First-principles data

a-SiO2 with OH coverage of 4.1 nm⁻², C atom (bonded to H, O and 2 C) of intact adsorbed AlMe2(OiPr), adsorption density 0.69 nm⁻²
functional: PBEsol ΔSCF on r2SCAN+rVV10 geometries
remark: its lab check passed, but had no case like this; one small patch, and a learned potential made the glass; the surface is metastable, as it has a lower form; at best metastable, as a reacted form is lower
BE(C 1s) relative to E_vac of the surface prior to adsorption (single-line experimental calibration): 292.70 eV